Computed values

compound	symmetry	system	theory	remark	highest optical phonon frequency at Γ [cm^-1]
tetragonal CaZrO3	No. 140	-	rigid-ion Morse (force field)	without LO-TO splitting	974
orthorhombic NiMo5	No. 65	-	DFT-PBEsol	without LO-TO splitting	234
rhombohedral LiScPb2O6	No. 146	-	DFT-PBEsol	without LO-TO splitting	570
monoclinic InSbSeTe2	No. 5	-	SevenNet-l3i5 (machine-learned potential)	without LO-TO splitting	187
Y2ScGaN4	C2/m	-	PET-OMat-S+D3(BJ) (machine-learned potential)	without LO-TO splitting	600
tetragonal CaCo2Sn2	No. 139	-	DFT-PBEsol	without LO-TO splitting	259
rhombohedral Co2Cu5Al	No. 166	-	DFT-PBEsol	without LO-TO splitting	315
weberite-type La3NbO7	No. 62	under biaxial strain of -2.4% in the (100) plane	DFT-PBEsol	without LO-TO splitting	799